DFT results

Task: estimate the r2SCAN result for tetragonal hafnium nickel bismuth antimonide Hf3Ni4Bi2Sb2 (I-42m).
Answer: formation energy -0.53 eV per atom

Q: What does r2SCAN give for tetragonal ruthenium silver phosphide RuAgP (P4/nmm)?
A: The R at λ = 450 nm is 53 %, the R at λ = 550 nm is 57 %, the R at λ = 633 nm is 51 % and the R at λ = 650 nm is 50 %.

Q: What does r2SCAN+rVV10 give for tetragonal La-Ni-Bi compound La4NiBi2 (I4/mmm)?
A: The unscreened intraband plasma energy is 2.20 eV, the minimum Drude plasma frequency over polarization directions is 2.01 eV, the lowest plasmon energy is 10.87 eV, the solar absorptance of an opaque sample is 55 %, the fraction of daylight transmitted by a 10-nm-thick film is 31 % and the spectral extent of optical hyperbolicity is 0.00 eV.

Task: estimate the r2SCAN result for orthorhombic Sr-Mg-Ag-Ga compound SrMgAgGa2 (Imm2).
Answer: mean imaginary dielectric constant ε₂ due to interband transitions at wavelengths of 800 to 2500 nm 21

Task: estimate the r2SCAN result for tetragonal tantalum ruthenium boride Ta3Ru5B2 (P4/mbm).
Answer: absorptive part of the interband relative permittivity at 3 eV 32 and absorptive part of the interband relative permittivity at 5 eV 17

Q: What does r2SCAN give for orthorhombic calcium nickel boride CaNi5B2 (Immm)?
A: The formation energy is -0.30 eV per atom.

Task: estimate the r2SCAN result for rhombohedral Hf-Nb-Zn compound Hf3NbZn8 (R3m).
Answer: Nb spin moment magnitude (with SOC) 0.67 Bohr magnetons

Task: estimate the r2SCAN shifted to the HSE06 gap result for KMgHBr2 (P4/mmm).
Answer: direct absorption onset at α = 1 μm⁻¹ 4.21 eV, calculated onset–gap separation (E_onset − E_gap) 0.33 eV, direct absorption onset at α = 10 μm⁻¹ 5.83 eV, 589 nm absorption coefficient due to k-conserving transitions 0.00 per μm and ideal solar cell efficiency for a 0.5 μm thick absorber with direct absorption only 0.0 %

Q: What does r2SCAN give for Pt6ZnGa (P4/mmm)?
A: The formation energy is -0.41 eV per atom.

Task: estimate the r2SCAN+rVV10 result for LiTlZn2Br6 (C2/c).
Answer: calculated lowest direct bandgap 3.50 eV and calculated SOC-corrected band gap 3.46 eV

Task: estimate the r2SCAN+rVV10 result for triclinic rubidium lead rhodium chloride Rb2PbRhCl8 (P-1).
Answer: avg. Bader charge (Rb) 0.87 e, avg. Bader charge (Pb) 1.45 e, avg. Bader charge (Rh) 1.06 e and avg. Bader charge (Cl) -0.53 e

Q: What does r2SCAN with spin–orbit coupling give for C14H10O2 (P-1)?
A: The SOC-induced valence-band spin splitting is 0.00 meV, the linear spin-splitting coefficient for holes is 0.00 eV Å, the conduction-band spin splitting is 0.00 meV and the conduction-band spin-splitting coefficient α is 0.00 eV Å.

Task: estimate the r2SCAN result for cubic molybdenum zinc nitride Mo3Zn2N (P4_132).
Answer: average volume per atom 12.9 Å^3/atom

Q: What does r2SCAN with spin–orbit coupling give for orthorhombic Y3AsSe6 (Cmc2_1)?
A: The SOC-induced valence-band spin splitting is 36 meV, the conduction-band spin splitting is 0.00 meV and the conduction-band spin-splitting coefficient α is 0.07 eV Å.

Q: What does r2SCAN+rVV10 give for monoclinic PuHF5 (C2/c)?
A: The electric field gradient Vzz at H is 1.08 ×10²¹ V/m², the η of the EFG at H is 0.09, the absolute value of the nuclear quadrupole coupling constant of hydrogen is 0.075 MHz and the highest H NQR frequency is 0.058 MHz.

Task: estimate the HSE06 result for Rb2PbTeS (P21/m).
Answer: calculated electronic band gap 1.68 eV